HISS gives an atomically thin sheet of GeP (bilayer, parallel stacking, P over P) an electron affinity of 4.30 eV. r2SCAN gives Fe2CoPt [P-6m2] a magnetic moment of 2.07 Bohr magnetons per atom. r2SCAN predicts that YScTa2Ir4Sb4 [Pm] (superlattice, 1/1 stacking) has a V/N of 20.9 Å³/atom. SCAN predicts that MgAlGaSe4 [P222] (1 + 1 superlattice) (remark: doubtful: it includes the strain energy of another functional's geometry) has a ΔEf of -0.99 eV per atom. HSE06 gives NbVCr4 [F-43m] (superlattice, 1/1 stacking) a computed bandgap of 0.00 eV. PBEsol predicts that Ca6SeTeS4 [C2] has a V/N of 24.4 Å³/atom. WC gives Sr2Ag2PBi [P3m1] a density of electronic states g(E) within roughly 0.4 eV on either side of the Fermi level of 0.171 states/eV per atom. PBEsol+DMFT predicts that VPd2 [Immm] has a maximum long-time d-shell magnetic moment in the paramagnetic phase of 0.582 μ_B, a maximum short-time (τ = 0) d-shell moment of 2.075 μ_B and a quasi-particle mass in units of the bare band mass of 1.453. r2SCAN predicts that BaSrAu2P2 [I-4m2] (superlattice, 1/1 stacking) has a ΔEf of -0.95 eV per atom. MACE-MPA-0 (machine-learned potential) gives cubic inverse perovskite Sr3SiO a Voigt–Reuss–Hill shear modulus of 35.58 GPa, a VRH-averaged elastic modulus E of 84.51 GPa, a c11 of 90.25 GPa, a c12 of 22.48 GPa, a c44 of 36.76 GPa and a frequency of the highest optical mode at Γ in the computed cell of 249.7 1/cm. PET-OMAD-S+D3(BJ) (machine-learned potential) predicts that CsKRbAu3As2 [R-3m] (2 + 2 superlattice) has a ΔEf of -0.43 eV per atom. PET-MAD-S 1.6 (machine-learned potential) predicts that SnPbTe2 [P-6m2] (superlattice, 4/4 stacking) has a V/N of 34.3 Å³/atom. PBEsol predicts that KRbInCuCl6 [R-3m] (superlattice, 2/2 stacking) has a density of electronic states g(E) within roughly 0.4 eV on either side of the Fermi level of 0.222 states/eV per atom. r2SCAN predicts that FeCoRuGe [F-43m] (superlattice, 1/1 stacking) has a ΔEf of -0.20 eV per atom. PBEsol predicts that Cu3C [R-3c] has a V/N of 10.9 Å³/atom. PBEsol gives MnCoPtAl [F-43m] a density of electronic states g(E) within roughly 0.4 eV on either side of the Fermi level of 0.337 states/eV per atom, a degree of spin polarisation around EF of 33.69 % and a max. atomic spin moment ms of 3.360 μ_B.